| Formula | Symmetry | System | experiment | Method | Result |
|---|---|---|---|---|---|
| trigonal GaZn2Sc3 | No. 164 | (0001)-plane biaxial strain: -0.8% | - | r²SCAN | lattice parameter a 4.673 Å; c 5.794 Å; mass density 5.082 g/cm³; average nearest-neighbor distance 2.835 Å; minimum first-shell coordination distance d_min of Zn 2.826 Å; distance from Zn to its farthest first-shell neighbor 3.366 Å |
| trigonal Te4As3PI4 | No. 156 | under uniaxial strain of +1.6% in the [1-100] direction | - | r2SCAN+D3(BJ) | lattice parameter a 8.122 Å; c 6.710 Å; mass density 5.574 g/cm³; average nearest-neighbor distance 2.803 Å; minimum first-shell coordination distance d_min of P 2.639 Å; distance from P to its farthest first-shell neighbor 2.654 Å |
| tetragonal CdSb2 | No. 98 | - | - | r²SCAN | lattice parameter a 8.716 Å; c 5.074 Å; mass density 6.133 g/cm³; average nearest-neighbor distance 2.862 Å |
| monoclinic BaHBrCl | No. 6 | at p = 1 GPa | - | HSE06 | lattice parameter a 5.277 Å; lattice constant b 5.328 Å; c 7.516 Å; mass density 3.988 g/cm³; average nearest-neighbor distance 2.489 Å; minimum first-shell coordination distance d_min of Br 2.864 Å |
| B3PAsSb | P3m1 | +0.8% uniaxial strain along [0001] | - | r²SCAN | lattice parameter a 3.439 Å; c 8.527 Å; mass density 4.945 g/cm³; average nearest-neighbor distance 2.054 Å; minimum first-shell coordination distance d_min of Sb 2.174 Å; distance from Sb to its farthest first-shell neighbor 2.299 Å |
| rhombohedral Te4O9 | No. 148 | - | a = 9.32, c = 14.486 Å (single crystal, X-ray diffraction), density = 5.9 g/cm³ (single crystal) | r2SCAN+D3(BJ) | lattice parameter a 9.329 Å; c 14.56 Å; mass density 5.940 g/cm³; average nearest-neighbor distance 1.905 Å; mean bond length at the Te site for 4-fold coordination 1.971 Å |
| hexagonal AgScO2 | No. 194 | at p = 4 GPa | - | r²SCAN | lattice parameter a 3.175 Å; c 12.35 Å; mass density 5.693 g/cm³; average nearest-neighbor distance 2.068 Å; minimum first-shell coordination distance d_min of Ag 2.056 Å; distance from Ag to its farthest first-shell neighbor 2.056 Å |
| trigonal Nb2Ta2CN | No. 156 | - | - | r²SCAN | lattice parameter a 3.117 Å; c 9.793 Å; mass density 11.57 g/cm³; average nearest-neighbor distance 2.179 Å |
| cubic In2O3 | - | - | a = 10.118 Å (bulk), density = 7.18 g/cm³ (bcc) | r²SCAN | lattice parameter a 10.16 Å; mass density 7.037 g/cm³; average nearest-neighbor distance 2.140 Å; minimum first-shell coordination distance d_min of In 2.136 Å; distance from In to its farthest first-shell neighbor 2.228 Å |
| hexagonal LuCaNaH6 | No. 174 | (0001)-plane biaxial strain: -0.5% | - | r²SCAN | lattice parameter a 5.720 Å; c 3.388 Å; mass density 4.223 g/cm³; average nearest-neighbor distance 2.176 Å; minimum first-shell coordination distance d_min of Na 2.213 Å; distance from Na to its farthest first-shell neighbor 2.213 Å |
| 1T-HfSe2 | P-3m1 | +0.75% biaxial strain in the (0001) plane | unstrained HfSe2 (P-3m1): a = 3.747 Å, density = 7.46 g/cm³ | r2SCAN+D3(BJ) | lattice parameter a 3.772 Å; c 6.178 Å; mass density 7.339 g/cm³; average nearest-neighbor distance 2.668 Å; minimum first-shell coordination distance d_min of Hf 2.668 Å; distance from Hf to its farthest first-shell neighbor 2.668 Å |
| orthorhombic Pt2ScMgSr | No. 22 | - | - | r²SCAN | lattice parameter a 6.146 Å; lattice constant b 6.147 Å; c 11.85 Å; mass density 8.121 g/cm³; average nearest-neighbor distance 2.832 Å; mean bond length at the Sc site for 4-fold coordination 2.706 Å |